We ran HSE on Y2Si3Al3 (Pmmm) (keeping the Y2Ga3Al3 lattice) (remark: doubtful: the k-mesh, or the interpolation on it, may be too coarse) and found that its near-Fermi-level density of states (DOS, window half-width ≈ 0.2 eV) is 0.444 states/eV per atom. We ran HSE on AgInSn (I4mm) and found that its incompressibility is 55 GPa. When Cu7Sn (Fm-3m) is calculated with rVV10, the calculated band gap Eg is 0.00 eV. When ordered Zr0.75Hf0.25Zn (P4/mmm) is calculated with HSE, the atomic volume is 18.4 Å³ per atom. We ran r²SCAN on ordered Mg0.4Zn0.6O (I-4m2) (ε_biax = -1% in the (001) plane) and found that its unit-cell parameter a is 3.196 Å, its unit-cell parameter c is 23.05 Å, its calculated density is 4.580 g/cm^3, its average nearest-neighbor distance ⟨dNN⟩ is 1.966 Å, its d_min(Zn–first shell) is 1.973 Å and its longest center-to-vertex distance in the Zn coordination polyhedron is 1.978 Å. We ran r²SCAN on Mg2CdSe2Te (Cmc21) (-1% uniaxial strain parallel to [100]) (remark: without LO-TO splitting) and found that its top zone-centre optical mode is 290 1/cm. We ran r²SCAN on TiNbPd2 (P4/mmm) and found that its calculated density is 9.360 g/cm^3, its average nearest-neighbor distance ⟨dNN⟩ is 2.799 Å, its unit-cell parameter a is 3.958 Å, its unit-cell parameter c is 4.005 Å and its ⟨dNN⟩ (Ti site, 12-fold coordination) is 2.810 Å. We ran PBEsol+SOC on SmGaSe2 (Pm) and found that its magnetic moment per atom is 1.34 μB per atom. We ran r²SCAN on ordered MgS0.2Se0.2Te0.6 (R3m) and found that its atomic volume is 29.8 Å³ per atom. When HfZrTi2N4 (Pmmm) is calculated with GGA-PBEsol, the enthalpy of formation is -1.86 eV atom⁻¹. We ran HSE on CaInLaGa (F-43m) and found that its near-Fermi-level density of states (DOS, window half-width ≈ 0.2 eV) is 0.631 states/eV per atom and its mean Fermi velocity ⟨vF⟩ is 5.897 10⁵ m/s. We ran LAK on TiVW (P3m1) and found that its near-Fermi-level density of states (DOS, window half-width ≈ 0.2 eV) is 1.101 states/eV per atom and its mean Fermi velocity ⟨vF⟩ is 2.850 10⁵ m/s. When Sc5TiW2Zn4 (I4mm) is calculated with PET-OMat-S (machine-learned potential) (remark: doubtful: the cell and its end members may not have kept one structure), the ΔH_mix relative to Ti3WZn2 (P4/mmm) and Sc3WZn2 (P4/mmm) is -19.89 meV per atom. We ran HISS on VSb4 (C2/c) (remark: doubtful: it relaxed to a cell whose proportions differ from the given one's by over 8%) and found that its largest local spin magnetic moment μ_spin is 2.763 μ_B. When W2Mn3CoGa2 (I4mm) is calculated with PBEsol+DMFT, the largest paramagnetic-state d-shell local moment at long times is 0.275 μ_B, the maximum short-time (τ = 0) d-shell moment is 1.924 μ_B and the effective mass enhancement is 1.410. We ran GGA-PBEsol on Ca2Ge3O8 (C2/m) and found that its calculated band gap Eg is 3.15 eV. When Sc2Zr2CoNiZn2 (I4mm) (at 2 GPa) is calculated with r2SCAN+SOC, the atomic volume is 16.8 Å³ per atom. We ran PET-OMAD-S (machine-learned potential) on ordered Be2ZnS1.5Se1.5 (P3m1) and found that its enthalpy of formation is -0.83 eV atom⁻¹. When Sc2GeTe4 (C2/m) is calculated with DFT-LDA, the atomic volume is 27.7 Å³ per atom. We ran HSE on TiZr2N (Immm) and found that its atomic volume is 16.7 Å³ per atom. We ran OFR2 on TiNbZn2 (P4/mmm) (+2% uniaxial strain parallel to [100]) and found that its atomic volume is 15.3 Å³ per atom. When Sc2AgIn (Fm-3m) is calculated with r²SCAN (remark: without LO-TO splitting), the top zone-centre optical mode is 199 1/cm. We ran r²SCAN on Al4AsSbBi2 (P2/m) and found that its atomic volume is 23.4 Å³ per atom. When AuAlSeS (P-1) is calculated with GGA-PBEsol, the CBM effective mass is 0.25 m0. When LaCoCd5 (P4/mmm) is calculated with GGA-PBEsol, the atomic volume is 22.5 Å³ per atom. When InGa4P5 (R3m) is calculated with SOGGA, the enthalpy of formation is -0.31 eV atom⁻¹. We ran DSH+SOC on MgBi2F12 (P-1) and found that its calculated band gap Eg is 7.93 eV. When Sr2AlTaO6 (strontium aluminum tantalate) (P4/mmm) is calculated with HSE, the calculated direct gap Eg,dir is 3.024 eV. When Na2LiO3 (Cm) is calculated with GW (G0W0@HSE06), the calculated direct gap Eg,dir is 5.444 eV. When Ti2Co2NiAl (P2/m) is calculated with vdW-DF-cx, the calculated band gap Eg is 0.00 eV. We ran r²SCAN on ordered Rh2NiAl0.5In2.5 (I4/mmm) and found that its atomic volume is 15.5 Å³ per atom. We ran GGA-PBEsol on ordered SrS0.2Se0.8 (I4/mmm) (under 1 GPa) (remark: without LO-TO splitting) and found that its top zone-centre optical mode is 235 1/cm.